Calculated properties

According to SevenNet-0 (machine-learned potential), HgZnSeTe (P3m1) has a ΔEf of -0.4 eV per atom.